Calculated properties

1. β-Si3N4(0001) with 6.0 NH2 and 6.0 NH per nm², gain peak (mostly the bend of NH bonded to two Si) in the infrared difference spectrum (after less before, reacting groups only, field normal to the surface, 20 cm-1 line width) of the step N-H* + SiMe3(NMe2) → N-SiMe2(NMe2)* + CH4, 1.5 nm² cell: r2SCAN+rVV10 (remark: such values missed their lab check in r2SCAN+rVV10; the product may have lower forms) harm. freq. 1257 cm-1
2. Si(100)-(2×1), with one H on each dimer atom, band of the antisymmetric Si-Cl stretch of Cl bonded to Si (one mode per cell) at the reacting site after the step Si-H* + Si(nPr)Cl3 → Si-Si(nPr)Cl2* + HCl, 1.2 nm² cell: rev-vdW-DF2 (remark: the product may have lower forms) harm. freq. 524 cm-1
3. baddeleyite-type hafnium(IV) oxide, pair made of interstitial H and the O self-interstitial (H(i)–O(i)), charge -1, C1 symmetry, local vibrational mode: the 2nd highest of 3, a bend or wag of H across its bond to O: RPBE at r2SCAN's lattice harm. freq. 994 cm-1
4. α-cristobalite SiO2(101) with 4.9 NH2 per nm², band of the symmetric N-H stretch of weakly hydrogen-bonded NH2 bonded to Si (one mode per cell) at the reacting site before the step N-H* + SiMe3(NMe2) → N-SiMe3* + HNMe2, 1.6 nm² cell: PBEsol (remark: such values missed their lab check in r2SCAN+rVV10; one of several forms of this termination) harm. freq. 3281 cm-1
5. 4H-carborundum (P6_3mc), pair made of interstitial H and interstitial N (H(i)–N(i)), 4H polytype, charge +1, Cs symmetry, local vibrational mode: the 2nd highest of 5, a bend or wag of H across its bond to C: PBEsol at r2SCAN's lattice harm. freq. 1443 cm-1
6. alpha-aluminum(III) oxide, pair made of C substituting for O and Zr substituting for Al (C(O)–Zr(Al)), charge -1, C1 symmetry, local vibrational mode: the highest of 2: HSE06 at r2SCAN's lattice (remark: its lab check passed, but had no case like this) harm. freq. 1049 cm-1